Calculations on the reaction [C4H9O3P]H* + HfCl4 → [C4H9O3P]HfCl3* + HCl at a full inhibitor layer of butylphosphonic acid (bound by BuPO3H2 + H* → PC4H10O3* + H2; 5.1 per nm²) on Si(100)-(2×1) with two H per dimer, one on each dimer atom (1.18 nm² surface unit cell, gas-phase pressure of 10 Pa) with transition-state theory on rev-vdW-DF2//r²SCAN+rVV10 (remark: not checked against measurements; from a constrained structure, not a true saddle; the products lie above the transition state; with estimated vibrations) yield an Arrhenius activation energy of the surface reaction starting from the adsorbed state at 250 °C of 2.08 eV, a decadic logarithm of the rate coefficient in s⁻¹ for reaction out of the adsorbed state at 250 °C of -7.8 and a base-10 logarithm of the reactive sticking coefficient, 250 °C of -22.2.